First-principles data

Within PBEsol, Mg2ZnS2Se [Cmc21] is found to have a volume of 22.5 Å³/atom. Within HSE06, Zn₃S₂Te [P3m1] is found to have a volume of 22.8 Å³/atom. Within SOGGA11, Ca4Bi3SbO14 [C2/m] is found to have a volume of 14.5 Å³/atom. NiSbO₄ [I4₁md] was studied in CHGNet 0.3.0 (machine-learned potential), where its volume equals 11.1 Å³/atom. HfTaGe [Pnma] was studied in PBEsol, where its volume equals 17.8 Å³/atom. PdCuAu₆ [I4/mmm] was studied in PBEsol (remark: doubtful: it relaxed to a cell whose proportions differ from the given one's by over 8%), where its volume equals 16.0 Å³/atom. Within PET-OMat-S (machine-learned potential), Mn₃CrCo₄Ge₄ [C2/m] is found to have a volume of 12.3 Å³/atom. Within PET-MAD-S 1.6 (machine-learned potential), Fr₃Bi [Fm-3m] is found to have a volume of 58.7 Å³/atom.